Computed values

The (010) facet of Ba4InTaO8 (No. 65) was studied in DFT (r2SCAN), where its ionization potential equals 3.64 eV.

Within DFT (r2SCAN), the (110) facet of GdCuAl3 (No. 107) is found to have a work function of 4.09 eV.